First-principles data

| compound | space group | case | method | mean relative phonon linewidth at 600 K (BTE, r2SCAN+U) [%] | relative contribution of phonon coherences to the lattice thermal conductivity at 600 K (BTE, r2SCAN+U) [%] |
|---|---|---|---|---|---|
| CmVO₄ | P2₁/c | temperature: 600 | Boltzmann equation in r2SCAN+U | 6.73 | 40.75 |